DFT results

ωB97M-V//r²SCAN+rVV10 predicts that the reaction O-HfCl3* + H2S → O-HfCl2(SH)* + HCl (co-reactant's ligand exchange; following O-H* + HfCl4 → O-HfCl3* + HCl; the grafted Hf is bonded to one O and one OH of the surface) on α-cristobalite SiO2(101) terminated by 4.9 non-geminal single silanol groups per nm² (1.63 nm² simulation cell) (remark: not checked against measurements) has an adsorption energy before reaction (negative if bound) of -0.54 eV, a reaction energy (from the separated reactants to the separated products) of 0.69 eV, a reaction energy (from the separated reactants to the separated products, at the best site found) of 0.63 eV, a reaction energy (from the separated reactants to the adsorbed products, before desorption) of 0.51 eV and a desorption energy of the gaseous product of 0.18 eV. HSE06+rVV10 on r²SCAN+rVV10 geometries gives lone nickel atom on a free-standing one-layer 1T-TiS2 membrane with two S vacancies, one in each face and as near each other as possible (remark: not checked against measurements; the empty opening is metastable) a barrier to pass through the sheet from its deepest site of 1.45 eV. r²SCAN+rVV10 predicts that the band of the torsion of SiH bonded to Ge (mixed with the bend of H bonded to two Si; one mode per cell) at the reacting site after the step SiH2Cl* → SiH* + HCl(g) (at two bonded surface atoms (Ge-SiH2Cl and Ge-H)) on Si(110) covered with hydrogen except at the reacting site (slab model with a cell area of 1.3 nm²) (remark: the product may have lower forms) has a harmonic wavenumber of 526 cm-1 and a harmonic wavenumber with D in place of H of 382 cm-1. rev-vdW-DF2 gives the reaction MoHO2Cl* + H* → MoO2Cl* + H2* on Mo(110) a Mo-H distance in the transition state (breaking bond) of 2.87 Å, a H-H distance in the transition state (forming bond) of 1.13 Å, a magnitude of the transition state's imaginary frequency (rigid slab) of 816 cm-1, a net Bader charge on the adsorbate in the transition state of -2.37 e and a zero-point correction to the forward barrier of -0.08 eV. r²SCAN+rVV10 gives ML NbOI2 (NbOI2 structure) (at +2% biaxial strain, uniform polarization reversal at fixed lattice, s is the path length over all atoms) (remark: not checked against measurements) a polar displacement of the metals along the metal-oxygen chain axis at s = 0.07 Å of 0.18 Å, a polar displacement of the metals along the metal-oxygen chain axis at s = 0.13 Å of 0.14 Å, a polar displacement of the metals along the metal-oxygen chain axis at s = 0.21 Å of 0.09 Å, a polar displacement of the metals along the metal-oxygen chain axis at s = 0.31 Å of 0.02 Å and a polar displacement of the metals along the metal-oxygen chain axis at s = 0.38 Å of 0.00 Å. LAK on r²SCAN geometries gives an O atom (bonded to 2 Ga and 1 Zn; 2.46 Å from the defect) at an O vacancy (charge +2; the missing O was bonded to 3 Ga; nearest metals Ga at 2.4 Å, Ga at 2.5 Å, Ga at 2.6 Å, Ga at 2.8 Å and Zn at 3.0 Å) in amorphous Ga-Zn oxide (Ga:Zn = 2:1) (remark: such values missed their lab check; a learned potential made the glass; includes a lasting rearrangement of the glass) a quadrupole coupling C_Q of ¹⁷O of 4.51 MHz. r²SCAN+rVV10 predicts that V_Al–O_N at the 180° (11-20) DW in w-AlN (inversion domain boundary of armchair type, boundary area per complex 107 Å², charge state -2, constituents at (0.333, 0.667, 0) and (-0.333, 0.333, 0) in the nonpolar reference structure) (remark: not checked against measurements; uncorrected for its images' field, which can attract the wall) has a binding energy to the wall (positive if they attract) of 0.402 eV and a size of its energy difference between the two domains of 0.000 eV. PBEsol predicts that monoclinic (P21/c) HfO2 with Y on 3.12% of the cation sites and F on 1.56% of the anion sites (stress-free, one quasi-random Hf31YO63F cell) (remark: not checked against measurements) has a calculated band gap (counting any defect levels) of 4.00 eV. transition-state theory on HSE06-D3(BJ)//r²SCAN+rVV10 gives the reaction O-H* + SiHCl3 → O-SiHCl2* + HCl on NH2/OH/NH-terminated amorphous Si2N2O (1.7, 3.4 and 3.4 groups/nm², respectively) (1.18 nm² surface unit cell, gas-phase pressure of 10 Pa) (remark: r2SCAN+rVV10 missed its lab check on sticking probabilities; its edge-sharing tetrahedra may be unusually reactive; one patch of a glass that a learned potential made; the adsorbed by-product has given its proton to another atom; the slab has a lower form) a log10 of the reverse rate constant in s⁻¹ (250 °C) of 1.8. HSE06 gives an Os-for-Zr substitution (Os_{Zr}) in monoclinic zirconium(IV) oxide (total spin moment of 1 μB in the -3 charge state and 0 μB in the -4 charge state, with a metastable structure in the -4 charge state) (remark: one charge is never the lowest (negative U); it has rearranged away from the named sites; such energies were too low in their lab check) a vertical photoionization energy (electron release from charge -4) of 0.93 eV. harmonic transition-state theory on RPBE//rev-vdW-DF2 gives the splitting of CH2CH* into CH2* and CH* on the NbSi2(10-12) surface with silicon as the outermost layer (remark: the barrier may be far too high, as the path may not begin at the reactant's lowest pose) a log10 of the forward rate constant in s⁻¹ (200 °C) of 4.0, a log10 of the forward rate constant in s⁻¹ (300 °C) of 5.6, a log10 of the forward rate constant in s⁻¹ (400 °C) of 6.7 and a log10 of the backward rate constant in s⁻¹ (300 °C, per site at unit coverages) of 4.0. r²SCAN+rVV10 predicts that GeEt4 adsorbed on hydroxylated α-Al2O3(0001), with 15.3 bridging OH per nm² (associative (non-dissociative) adsorption at 0.73 nm⁻²) has a net Bader charge on the adsorbate of 0.00 e and a vacuum level shift on adsorption of -0.01 eV. r²SCAN+rVV10 gives an isolated Rh adatom on Rh(111) with 0.25 ML of Pt substituted into the surface layer (remark: not checked against measurements; functionals disagree on its spin; the slab's magnetism may be an artefact; the added element's arrangement is assumed) a hopping diffusion barrier in the easiest direction of 0.227 eV. HISS + transition-state theory with a kT/h prefactor predicts that an N vacancy near the interface of SiO2 on GaN(1-100) (3.3 Å into the GaN from interface 1, total charge +2, reaction: H in the N vacancy → the vacancy + H on a nearby anion) (remark: one path at one site in one model; not checked against measurements) has a log10 of the zero-point-corrected forward rate per second (at 125 °C) of -15.9, a log10 of the zero-point-corrected forward rate per second (at 400 °C) of -3.9, a log10 of the zero-point-corrected reverse rate per second (at 125 °C) of -1.0 and a log10 of the zero-point-corrected reverse rate per second (at 400 °C) of 4.9. RPBE//rev-vdW-DF2 gives the reaction TiBr4(g) + 13/2 [Al(CH3)2Cl]2(g) + 13/2 H2(g) → Al3Ti(s) + 26/3 Al(CH3)3(g) + 4/3 AlBr3(g) + 13 HCl(g) (remark: this method missed its lab check, putting depositions too far uphill) an electronic reaction energy of 20.38 eV, a reaction free energy with each gas at 1 bar (200 °C) of 12.77 eV, a reaction free energy with each gas at 1 bar (300 °C) of 11.29 eV and a reaction free energy with each gas at 1 bar (400 °C) of 9.84 eV. CCSD(T)//PBE0-D3(BJ) gives the gas-phase reaction Si(nPr)(NMe2)3 → Si(NMe2)3 + nPr a bond dissociation enthalpy at 298 K of 372.9 kJ/mol. HSE06 gives the B-vacancy pair (B_{Si}–V_{Ge}) in zincblende Si0.5Ge0.5 (ordered-alloy cell, N↑ − N↓ equivalent to 1 μB with defect charge 0 and 0 μB with defect charge -1) (remark: the same atoms are lower as another defect; the spin is unsure; such barriers missed their lab check, and real ones can be far lower) a Marcus capture barrier (electron capture at charge 0) of 0.14 eV and a Marcus capture barrier (hole capture at charge -1) of 0.03 eV. rev-vdW-DF2 gives pyrrolidine adsorbed on bare Cu(111) (associative (non-dissociative) adsorption at 1.14 nm⁻²) (remark: the same calculation in r2SCAN+rVV10 missed its lab check) an adsorption energy (negative if bound) of -1.04 eV. LAK on r²SCAN geometries gives an H atom (neighbours Ga at 1.67 Å (which has 4 O), In at 2.06 Å (5 O); nearest O at 2.52 and 2.64 Å) at an O vacancy holding one H (charge +1; as H on metal; the missing O was bonded to 3 In and 1 Ga; nearest metals Ga at 1.7 Å, In at 2.3 Å, In at 2.6 Å, In at 2.7 Å and In at 3.3 Å) in amorphous multicomponent oxide with In, Ga and Zn cations in a mole ratio of 3:1:1 (remark: such values missed their lab check, which had only other elements; a learned potential made the glass) a quadrupole coupling C_Q of ²H of 0.056 MHz and a field-gradient asymmetry η of 0.26. RPBE//rev-vdW-DF2 predicts that the reaction Ru(Me-amd)2(CO)2(g) + 5 CH3CH(CH3)OH(g) → Ru(s) + 5 CH3C(CH3)O(g) + 2 CH2CO(g) + 2 N2(g) + 6 CH4(g) (Me-amd: N,N'-dimethylacetamidinate) (remark: this method missed its lab check, putting depositions too far uphill) has an electronic reaction energy of -1.18 eV, a reaction free energy with each gas at 1 bar (200 °C) of -8.72 eV, a reaction free energy with each gas at 1 bar (300 °C) of -10.07 eV and a reaction free energy with each gas at 1 bar (400 °C) of -11.42 eV. r²SCAN+rVV10 predicts that ZrCp(NMe2)3 adsorbed on bare Pt(111) (coverage 0.94 per nm², intact) (remark: this method missed its lab check) has an adsorption energy (negative if bound) of -3.63 eV. ωB97M-V//ωB97X-D3(BJ) gives the gas-phase dissociation HNO3⁻ (much stretched) → HONO⁻ + O (parent molecule: nitric acid) (remark: not checked against measurements) a dissociation energy at 0 K of 3.60 eV. r²SCAN+rVV10//rev-vdW-DF2 gives the reaction Al(iPr-amd)I* → AlI* + iPr-amd* on Al-terminated θ-CuAl2(001) (iPr-amd: N,N'-diisopropylacetamidinate) (remark: this method puts whole depositions too far uphill) a reaction energy (each species adsorbed separately) of 0.10 eV. RPBE//r²SCAN+rVV10 predicts that the reaction SiMe3(NMe2) → SiC4H12N* + CH3* (SiMe3(NMe2) = (dimethylamino)trimethylsilane) on bare WC(0001), ending in W (0.88 nm² periodic slab model) (remark: r2SCAN+rVV10 missed its lab check on barriers) has a transition-state energy (relative to the separated reactants) of 1.53 eV.